DFT results

HfO2, o-phase, Pbca, antipolar, coherent with the (001) plane of the polar phase at +1% biaxial strain, in its own most stable orientation by r2SCAN+rVV10 (remark: not checked against measurements) -> calculated band gap 4.86 eV
wurtzite-structure ZnO with 8.33% of its cation sites occupied by Sr, zero pressure, one Zn44Sr4O48 SQS by HSE06 on r2SCAN+rVV10 geometries (remark: this method missed its lab check) -> calculated band gap (counting any defect levels) 2.71 eV
Mg-Hf co-doped wurtzite AlN with 16.7% Mg and 16.7% Hf on the cation sites, zero external stress, single Al32Mg8Hf8N48 SQS cell, concerted ferroelectric switching via layered hexagonal geometry by HSE06 on r2SCAN+rVV10 geometries -> calculated band gap (at the transition state) 2.32 eV
wurtzite-structure ZnO with 50% of its cation sites occupied by Mg, (0001) thin film, -1% epitaxial strain, one Zn24Mg24O48 SQS supercell, lowest unconstrained path found for ferroelectric switching of 48 f.u. by HSE06 on r2SCAN+rVV10 geometries -> calculated band gap (at the transition state) 3.70 eV
anatase TiO2:La,Cl (1 La replacing Ti, 1 Cl replacing O, 8-formula-unit cell), most stable configuration found, cell and ions fully relaxed, Cm symmetry by r2SCAN+rVV10 (remark: not checked against measurements; the anatase cell is partly reconstructed; its symmetry isn't settled) -> calculated band gap 2.80 eV
anatase-type TiO2 with Ti-site co-doping by 1 Gd and 1 Ta per 8 formula units, lowest in energy of the arrangements tried, cell shape and volume relaxed, space group P1 by HSE06 on r2SCAN+rVV10 geometries (remark: not checked against measurements; 4f levels left out) -> calculated band gap 3.67 eV
Hf-doped wurtzite AlN with Hf on 6.25% of cation sites and charge-compensating vacancies on 2.08% of cation sites, zero stress, single Al44Hf3N48 SQS, lowest-energy unconstrained switching path found, 48 f.u. reversed by HSE06 on r2SCAN+rVV10 geometries -> calculated band gap (at the transition state) 3.83 eV
indium-doped HfO2, antipolar orthorhombic phase (Pbca), 18.8% of cation sites doped, 4.69% of oxygen sites vacant as compensation, zero pressure, one Hf26In6O61 SQS by LDA (remark: not checked against measurements) -> calculated band gap (counting any defect levels) 2.95 eV
anatase TiO2 with 1 Ga for Ti and 1 Ta for Ti in 16 formula units, lowest arrangement found, stress-free, space group Pmm2 by HSE06 on r2SCAN+rVV10 geometries (remark: not checked against measurements) -> calculated band gap 3.76 eV
Hf0.5Zr0.5O2 (polar orthorhombic Pca2₁) doped with La on 6.25% of the cation sublattice and charge-balanced by vacancies on 1.56% of O sites, (001) epitaxial film, +1% biaxial strain, alloy modeled by one Hf15Zr15La2O63 SQS by LDA (remark: not checked against measurements) -> calculated band gap (counting any defect levels) 3.41 eV
wurtzite AlN with B on 6.25% of the cation sites, stress-free, one quasi-random Al45B3N48 cell by HSE06 on r2SCAN+rVV10 geometries (remark: this method missed its lab check) -> calculated band gap (counting any defect levels) 5.68 eV
tetragonal (P42/nmc) ZrO2, clamped to the polar phase's (101) plane at +1% biaxial strain, in its own lowest orientation by LDA (remark: not checked against measurements) -> calculated band gap 3.95 eV
wurtzite-structure Al0.83Sc0.17N with 16.7% of its cation sites occupied by Y, zero stress, single Al32Sc8Y8N48 SQS, lowest-energy unconstrained switching path found, 48 f.u. reversed by HSE06 on r2SCAN+rVV10 geometries -> calculated band gap (at the transition state) 3.87 eV
(110) 180° domain wall in orthorhombic Pca21 Zr0.75Hf0.25O2, a twin that exchanges a and b, by the operation (b,-a,-c), cations ordered with one Hf in each 12-atom cell by HSE06 on r2SCAN+rVV10 geometries (remark: not checked against measurements) -> calculated band gap (of a single domain, on the supercell's k-mesh) 5.60 eV, calculated band gap (with the walls, on the supercell's k-mesh) 5.40 eV, valence band edge relative to a single domain's 0.06 eV, conduction band edge relative to a single domain's -0.15 eV
rutile TiO2 codoped with 1 Sb_Ti and 1 N_O per 8 f.u., stress-free orthorhombic cell (Imm2), most stable ordering examined by DD-PBE0 on r2SCAN+rVV10 geometries (remark: not checked against measurements) -> calculated band gap 2.82 eV
polar orthorhombic (Pca21) ZrO2 with Sc on 6.25% of the cation sites and V on 6.25% of the cation sites, stress-free, one quasi-random Zr28Sc2V2O64 cell by LDA (remark: not checked against measurements) -> calculated band gap (counting any defect levels) 1.76 eV
wurtzite GaN with Be on 25% of the cation sites and Si on 25% of the cation sites, stress-free, one quasi-random Ga24Be12Si12N48 cell by HSE06 (remark: this method missed its lab check) -> calculated band gap (counting any defect levels) 4.08 eV
layered hexagonal (held flat) AlN with Ca on 4.17% of the cation sites and O on 4.17% of the anion sites, stress-free, one quasi-random Al46Ca2N46O2 cell by HSE06 on r2SCAN+rVV10 geometries (remark: this method missed its lab check) -> calculated band gap (counting any defect levels) 4.43 eV
ZrO2 (polar orthorhombic Pca2₁) doped with Sr on 3.12% of the cation sublattice and charge-balanced by vacancies on 1.56% of O sites, Zr31SrO63 SQS (one configuration), (001) film strained biaxially by +2%, collective polarization reversal, anions crossing the cation planes, Pbcm-mediated by HSE06 on r2SCAN+rVV10 geometries -> calculated band gap (at the transition state) 4.51 eV
180°-twisted SnS2 bilayer with AbC AcB stacking, under +2% biaxial strain, stacking listed bottom to top, anions in uppercase by rev-vdW-DF2 (remark: not checked against measurements) -> calculated band gap 1.28 eV
ZrO2 (polar orthorhombic Pca2₁) doped with Ba on 3.12% of the cation sublattice and charge-balanced by vacancies on 1.56% of O sites, in-plane lattice fixed to the polar phase's (111) plane at +1% biaxial strain, most stable orientation of this phase, one Zr31BaO63 special quasirandom structure by HSE06 on r2SCAN+rVV10 geometries (remark: not checked against measurements) -> calculated band gap (counting any defect levels) 5.29 eV
anatase-type SnO2 (I41/amd) by HSE06 on r2SCAN+rVV10 geometries -> calculated band gap 3.45 eV [expt.: SnO2 (tetragonal, P42/mnm): band gap 3.6 eV]
layered hexagonal (held flat) Al0.75Sc0.25N with Hf on 12.5% of the cation sites and compensating vacancies on 4.17% of the cation sites, stress-free, one quasi-random Al28Sc12Hf6N48 cell by r²SCAN (remark: the same calculation in HSE06 missed its lab check) -> calculated band gap (counting any defect levels) 2.15 eV
antipolar orthorhombic (Pbca) HfO2 with uncompensated vacancies on 3.12% of the O sites, clamped to the polar phase's (111) plane at -2% biaxial strain, in its own lowest orientation, Hf32O62 cell by HSE06 on r2SCAN+rVV10 geometries (remark: not checked against measurements) -> calculated band gap (counting any defect levels) 2.35 eV
wurtzite-structure AlN with 50% of its cation sites occupied by Y, zero external stress, single Al24Y24N48 SQS cell, concerted ferroelectric switching via layered hexagonal geometry by HSE06 on r2SCAN+rVV10 geometries -> calculated band gap (at the transition state) 2.23 eV
indium and tantalum co-doped HfO2, antipolar orthorhombic phase (Pbca), at 3.12% and 3.12% of cation sites, respectively, zero pressure, one Hf30InTaO64 SQS by LDA (remark: not checked against measurements) -> calculated band gap (counting any defect levels) 3.77 eV
monoclinic (P21/c) ZrO2 with Ge on 18.8% of the cation sites, stress-free, one quasi-random Zr26Ge6O64 cell by HSE06 (remark: not checked against measurements; the monoclinic phase is strongly distorted) -> calculated band gap (counting any defect levels) 5.27 eV
wurtzite-structure Al0.75Sc0.25N with 16.7% of its cation sites occupied by Ga, zero stress, single Al28Sc12Ga8N48 SQS, lowest-energy unconstrained switching path found, 48 f.u. reversed by HSE06 on r2SCAN+rVV10 geometries -> calculated band gap (at the transition state) 4.14 eV
Pca2₁ ZrO2 with 12.5% Y on cation sites and compensating vacancies on 3.12% of O sites, dopants filling adjacent cation planes perpendicular to the b axis in turn, Zr28Y4O62 supercell, zero stress by PBEsol (remark: not checked against measurements; the polar phase is strongly distorted) -> calculated band gap (counting any defect levels) 3.76 eV
polar orthorhombic (Pca21) HfO2 with Ba on 3.12% of the cation sites and compensating vacancies on 1.56% of the O sites, (001) film at -3% biaxial strain, one quasi-random Hf31BaO63 cell by HSE06 on r2SCAN+rVV10 geometries (remark: not checked against measurements) -> calculated band gap (counting any defect levels) 5.69 eV
polar orthorhombic (Pca21) Hf0.5Zr0.5O2 with Ge on 6.25% of the cation sites, (001) film at -2% biaxial strain, one quasi-random Hf15Zr15Ge2O64 cell, lowest unconstrained path found for polarization reversal in 32 formula units by HSE06 on r2SCAN+rVV10 geometries -> calculated band gap (at the transition state) 5.63 eV
Hf-doped wurtzite Al0.67Sc0.33N with Hf on 6.25% of cation sites and charge-compensating vacancies on 2.08% of cation sites, zero stress, single Al28Sc16Hf3N48 SQS, lowest-energy unconstrained switching path found, 48 f.u. reversed by HSE06 on r2SCAN+rVV10 geometries -> calculated band gap (at the transition state) 2.66 eV